Computed values

Ca2Rh3As in No. 166, neutral B interstitial defect, 24-atom cell, from the pure elements / HSE06 hybrid DFT (remark: doubtful: it includes the strain energy of another functional's geometry) / formation energy 1.47 eV
MgZr3 in Pmmn, neutral Mg-on-Zr antisite (site 2 of 2), 32-atom cell / DFT (PBEsol) / density of states within about 0.4 eV of the Fermi level 1.068 states/eV per atom
Cs2SrMnBr6 in P-3m1 / r2SCAN meta-GGA / lattice constant a 7.831 Å / lattice constant c 7.256 Å
PtPd2Ag3 in No. 164 / HSE06 hybrid DFT / elastic constant C44 37.94 GPa / Poisson's ratio (Hill average) 0.358
La5CoAu2 in No. 55, (100) facet, 9.0 Å film / r2SCAN meta-GGA / mean distance to the nearest neighbour 2.878 Å / distance between the film's outermost nuclei 7.194 Å / shortest distance between two atoms 2.659 Å
ordered Al2Se2.5S0.5 in No. 8 / PET-MAD-S 1.6 (machine-learned potential) / shear modulus (Hill average) 21.93 GPa / Young's modulus (Hill average) 53.89 GPa / highest zone-centre vibration of the computed cell 486.7 cm⁻¹ / energy of mixing from Al2S3 and Al2Se3 in the Imm2 structure 0.972 meV/atom / Poisson's ratio (Hill average) 0.229 / longitudinal speed of sound in a polycrystal 4.175 km/s
Ba2NiP in No. 160, Sr dopant on a Ba site (site 2 of 2), 1 in 14 / N12 (remark: doubtful: it includes the strain energy of another functional's geometry) / substitution energy 0.02 eV
CsMo3S3 in No. 176, (0001) facet, 8.8 Å film / HSE06 hybrid DFT / computed band gap 0.22 eV
Ca4Se3 in No. 166, (11-20) facet, 10.3 Å film / DFT (PBEsol) (remark: doubtful) / density of states within about 0.2 eV of the Fermi level 0.374 states/eV per atom
MoFe2Co2 in No. 2 / PBEsol+DMFT / largest lasting moment of a d shell in the paramagnet 1.922 μB / largest instantaneous moment of a d shell 2.410 μB
HfNbInC in No. 164, (11-20) facet, 8.1 Å film / HSE12s / density of states within about 0.2 eV of the Fermi level 0.540 states/eV per atom
monoclinic Ba2BiSbO6 / r2SCAN+rVV10 (remark: doubtful: it includes the strain energy of another functional's geometry) / formation energy -2.37 eV per atom
TiPt2Se3Te3 in No. 156, P dopant on a Te site (site 1 of 3), 1 in 12 / r2SCAN+D3(BJ) / density of states within about 0.4 eV of the Fermi level 0.403 states/eV per atom / spin polarisation near the Fermi level 33.89 % / net spin moment of the cell 1.429 μB / largest spin moment on one atom 0.423 μB
ordered Ga0.25Al0.75Sb in No. 38, Se dopant on a Sb site (next to 4 Al), 1 in 16 / r2SCAN meta-GGA / substitution energy 0.06 eV
SnPtS4 in No. 164, neutral S monovacancy (site 1 of 4), 36-atom cell / rev-vdW-DF2 / computed widest gap near the Fermi level 0.373 eV / computed gap between filled and empty levels 0.373 eV
Rh2CoCu2Al5 in Amm2, (010) surface, 6.3 Å film / HSE06 hybrid DFT / computed band gap 0.00 eV